First-principles data

* α-germanium, S substitutional neighboring O in an interstitial position, using measured cell parameters, net charge 0: DFT (r2SCAN) (remark: such values missed their lab check; one k-point can split like atoms by about 0.3 eV) initial-state Ge 2p BE shift vs. pristine bulk (one atom, 4.5 Å from defect center) -0.22 eV, initial-state Ge 2p BE shift vs. pristine bulk (one atom, 4.7 Å from defect center) -0.29 eV, initial-state Ge 2p BE shift vs. pristine bulk (one atom, 4.8 Å from defect center) 0.07 eV
* zinc-blende SiGe (space group #216), Zn in an interstitial position, chemically ordered alloy, defect charge +2: DFT (r2SCAN) (remark: such values missed their lab check; one k-point can split like atoms by about 0.3 eV) initial-state chemical shift of the Ge 2p binding energy with respect to the defect-free host, averaged over 6 atoms located 2.8 Å from the center of the defect 0.81 eV